Crystal & Case & Functional & IP [eV] \\
\hline
indium monoselenide (InSe) & two-dimensional crystal & PBEsol+D3(BJ)+SOC & 5.40 \\
GeSe & sheet, on the lattice of GeS & HSE06@PBE & 3.64 \\